Computed values

PBEsol predicts that AgSc4AlSe8 (space group P-42m) has a formation energy from the elements of -1.1 eV per atom.
HSE06 gives Ni6Zn2C (space group Fm-3m) a formation energy from the elements of -0.1 eV per atom.
PBEsol gives LuGeNO2 (space group Imma) a formation energy from the elements of -1.9 eV per atom.
MACE-MPA-0 (machine-learned potential) predicts that BaSrBi2O2S3 (space group Cm) has a bulk modulus B0 of 32 GPa.